Computed values

* RuCoSi2 (ruthenium cobalt silicide) (P2_1, #4): GGA-PBEsol magnetic moment 0.2 μB per atom
* VSnS3Se (P21/m), sheet, 2 layers: r²SCAN magnetic moment 0.2 μB per atom
* Nb-Mn compound NbMn, (010) surface slab, approximately 11 Å thick, {110} in cubic notation, with iron replacing the outermost manganese: RPBE magnetic moment 0.4 μB per atom
* FeI2 (P-3m1), sheet, 3 layers: r²SCAN (remark: not the ground state) magnetic moment 1.3 μB per atom
* Co-Ni-Cu compound CoNiCu (I4mm, #107): GGA-PBE magnetic moment 0.7 μB per atom
* Co-Cu-Al compound CoCuAl (F-43m, #216): GGA-PBE magnetic moment 0.2 μB per atom
* VNbSe4 (vanadium niobium selenide) (P2_1/c, #14), (001) facet, 11.5 Å thick: HSE06 magnetic moment 0.3 μB per atom
* MnCoO3 (manganese cobalt oxide) (R-3, #148): LDA (remark: not the ground state) magnetic moment 1.1 μB per atom; vs measured: saturation moment per atom 0.144 μB (ilmenite, extrapolated to 0 K and infinite field)